compound	symmetry	method	result
Sr5P3F	P63/mcm, No. 193	r²SCAN+rVV10	mean Bader charge (Sr) 1.40 e; mean Bader charge (P) -2.03 e; mean Bader charge (F) -0.91 e
BiCu3S3	P212121	r²SCAN	hole mass (along c) 0.65 m_e; hole mass (along a) 1.5 m_e; hole mass (along b) 4.2 m_e